First-principles data

DFT (r2SCAN) gives IrCa$_6$Ba$_2$ [Fm$\bar{3}$m] an electrons per atom (filled shells, Ba 5p) of 6.0, a band centre from the Fermi level (filled shells, Ba 5p) of -14.58 eV, an electrons per atom (filled shells, Ir 5d) of 8.9 and a band centre from the Fermi level (filled shells, Ir 5d) of -2.08 eV.